| Compound | System | Functional | Remark | Core-level N 1s binding-energy shift (relative to N bonded to 2 C and Sn in gaseous Sn(NMe2)4) [eV] |
|---|---|---|---|---|
| amorphous Si3N4 with 4.3 NH2 and 4.3 NH per nm² | N atom (bonded to 2 C and Sn; one of 3 alike) of intact adsorbed Sn(NMe2)4, coverage 0.86 per nm² | HSE06 ΔSCF on r2SCAN+rVV10 geometries | not checked against measurements; one small patch, and a learned potential made the glass; the surface is metastable, as it has a lower form; partly dissociated, with a bond stretched by over 18%; a bond of the surface opens | -0.92 |